OFR2 predicts that ZrRhPt [P63/mmc, No. 194] (on the lattice of TiRhPt) has a N(E) within ~0.2 eV of EF of 0.521 states/eV per atom.